DFT results

[r²SCAN] CuFNaO4S (C2/c): single-axis rms displacement u_rms (Na, 298 K) = 0.234 angstrom, single-axis rms displacement u_rms (Cu, 298 K) = 0.100 angstrom, single-axis rms displacement u_rms (S, 298 K) = 0.090 angstrom, single-axis rms displacement u_rms (O, 298 K) = 0.117 angstrom, single-axis rms displacement u_rms (F, 298 K) = 0.121 angstrom
[r²SCAN] H2O2Zn (P2_12_12_1): single-axis rms displacement u_rms (Zn, 298 K) = 0.111 angstrom, single-axis rms displacement u_rms (O, 298 K) = 0.116 angstrom, single-axis rms displacement u_rms (H, 298 K) = 0.157 angstrom
[r²SCAN] ordered AlAs0.5P0.5 (P-4m2): single-axis rms displacement u_rms (Al, 298 K) = 0.086 angstrom, single-axis rms displacement u_rms (As, 298 K) = 0.080 angstrom, single-axis rms displacement u_rms (P, 298 K) = 0.081 angstrom
[r²SCAN+rVV10] C2H8Cl2MnN4O2 (Iba2): single-axis rms displacement u_rms (Mn, 298 K) = 0.131 angstrom, single-axis rms displacement u_rms (C, 298 K) = 0.137 angstrom, single-axis rms displacement u_rms (O, 298 K) = 0.149 angstrom, single-axis rms displacement u_rms (N, 298 K) = 0.177 angstrom, single-axis rms displacement u_rms (H, 298 K) = 0.222 angstrom, single-axis rms displacement u_rms (Cl, 298 K) = 0.141 angstrom
[r²SCAN] AgO7P2Sc (C2): single-axis rms displacement u_rms (Ag, 298 K) = 0.162 angstrom, single-axis rms displacement u_rms (Sc, 298 K) = 0.071 angstrom, single-axis rms displacement u_rms (P, 298 K) = 0.069 angstrom, single-axis rms displacement u_rms (O, 298 K) = 0.096 angstrom
[r²SCAN] Cu2ZnGeTe2S2 (Fmm2): single-axis rms displacement u_rms (Cu, 298 K) = 0.126 angstrom, single-axis rms displacement u_rms (Zn, 298 K) = 0.119 angstrom, single-axis rms displacement u_rms (Ge, 298 K) = 0.093 angstrom, single-axis rms displacement u_rms (Te, 298 K) = 0.098 angstrom, single-axis rms displacement u_rms (S, 298 K) = 0.098 angstrom
[r²SCAN] Li3VO4·6H2O (R3): single-axis rms displacement u_rms (Li, 298 K) = 0.142 angstrom, single-axis rms displacement u_rms (V, 298 K) = 0.106 angstrom, single-axis rms displacement u_rms (O, 298 K) = 0.136 angstrom, single-axis rms displacement u_rms (H, 298 K) = 0.170 angstrom
[r²SCAN+rVV10] Mg4MnTe4S (I-4): single-axis rms displacement u_rms (Mg, 298 K) = 0.135 angstrom, single-axis rms displacement u_rms (Mn, 298 K) = 0.138 angstrom, single-axis rms displacement u_rms (Te, 298 K) = 0.127 angstrom, single-axis rms displacement u_rms (S, 298 K) = 0.118 angstrom
[r²SCAN] Bi2MgTiO6 (R3): single-axis rms displacement u_rms (Bi, 298 K) = 0.087 angstrom, single-axis rms displacement u_rms (Mg, 298 K) = 0.079 angstrom, single-axis rms displacement u_rms (Ti, 298 K) = 0.074 angstrom, single-axis rms displacement u_rms (O, 298 K) = 0.089 angstrom
[r²SCAN+U] Bi2CoO6Zn (R3): single-axis rms displacement u_rms (Bi, 298 K) = 0.075 angstrom, single-axis rms displacement u_rms (Zn, 298 K) = 0.081 angstrom, single-axis rms displacement u_rms (Co, 298 K) = 0.062 angstrom, single-axis rms displacement u_rms (O, 298 K) = 0.085 angstrom
[r²SCAN+rVV10] BaGeAs2 (I-42d): single-axis rms displacement u_rms (Ba, 298 K) = 0.124 angstrom, single-axis rms displacement u_rms (Ge, 298 K) = 0.102 angstrom, single-axis rms displacement u_rms (As, 298 K) = 0.121 angstrom
[r²SCAN+rVV10] ordered Mg0.5Hg0.5Se (P3m1): single-axis rms displacement u_rms (Mg, 298 K) = 0.145 angstrom, single-axis rms displacement u_rms (Hg, 298 K) = 0.202 angstrom, single-axis rms displacement u_rms (Se, 298 K) = 0.147 angstrom